Computed values

PBE0-D3(BJ) on r2SCAN+rVV10 geometries run on amorphous SiO2 of ordinary density, built by bond switching, reaction Si-O + NH3 → Si-NH2 + H-O of one molecule with one Si-O bond, at one 1.63 Å bond picked for a low transition state, with the attacked Si bonded to 4 O, and the leaving O to 2 Si at an angle of 131° to the bond (remark: barely checked against measurements; the glass is a bond-switching model; probably about 0.2 eV too low, to judge by coupled cluster on molecules) finished: saddle-point energy (isolated molecule + pristine glass taken as zero) = 0.52 eV, activation barrier ΔE‡ referenced to the molecule's most stable precursor state at the bond = 1.05 eV
rev-vdW-DF2//r2SCAN+rVV10 run on bare Ru(0001), reaction Ta(NtBu)(NMe2)3 → Ta(NtBu)(NMe2)2* + NMe2* (Ta(NtBu)(NMe2)3 = (tert-butylimido)tris(dimethylamido)tantalum) at a full inhibitor layer of aniline (bound by aniline → C6H6N* + ½ H2; 1.9 per nm²), 1.57 nm² cell (remark: not checked against measurements; from a constrained structure, not a true saddle) finished: ETS relative to the separated reactants = 0.53 eV, surface reaction barrier starting from the adsorbed state = 1.47 eV, TS energy on the inhibited surface relative to that on the uninhibited surface, each at its best site = 3.44 eV